| Formula | System | Theory | Remark | Ga 1s XPS binding energy shift (initial-state approximation) referenced to the mean of all Ga sites in the defect-free film [eV] | Defect-induced initial-state shift in the Ga 1s binding energy of the same atom [eV] |
|---|---|---|---|---|---|
| amorphous Ga2O3 | Ga atom (bonded to 6 O; 3.98 Å from the defect) at an O vacancy (charge +2; the missing O was bonded to 3 Ga; nearest metals Ga at 2.4 Å, Ga at 2.5 Å, Ga at 2.6 Å, Ga at 3.5 Å and Ga at 3.5 Å) | r²SCAN | not checked against measurements; a learned potential made the glass; includes a lasting rearrangement of the glass; without the cell's charged background, about 0.2 eV higher per unit of positive charge; with the core hole its sign may differ | -0.39 | 0.11 |
| amorphous gallium-zinc oxide (5:1 Ga:Zn) | Ga atom (bonded to 4 O; 3.87 Å from the defect) (the lower in shift of 2 such) at an O vacancy holding one H (charge -1; as H on metal; the missing O was bonded to 3 Ga; nearest metals Ga at 1.6 Å, Ga at 1.8 Å, Ga at 2.1 Å, Ga at 3.4 Å and Ga at 3.4 Å) | r²SCAN | not checked against measurements; a learned potential made the glass; metals trap two of the electrons, and in HSE06 such forms are almost never as stable as charge +1; without the cell's charged background, about 0.2 eV higher per unit of positive charge; with the core hole its sign may differ | -0.83 | 0.01 |